Calculated properties

Formula & Symmetry & System & Functional & Remark & Step formation energy per period (chemical potentials midway between the pure elements' limits) [meV] & Step formation energy per length (chemical potentials midway between the pure elements' limits) [meV/Å] & Step formation energy per period (Ti-rich, at pure Ti's chemical potential) [meV] & Step formation energy per period (N-rich, at pure N's chemical potential) [meV] \\
\hline
titanium nitride & Fm-3m & close-packed A-type step (square microfacet) on the Ti-terminated (111) surface, one-layer step without reconstruction, taken from a (112) vicinal with 6.9 Å terraces, most stable PBEsol edge at the centre of the chemical potential window, lowest coordination at N (CN 3), 1.3 more N per period along the step than bulk and terraces account for & LDA on rescaled PBEsol geometries & the same calculation in r2SCAN+rVV10 missed its lab check; the unreconstructed terrace may be unstable against steps & -697 & -235.8 & 2207 & -3601 \\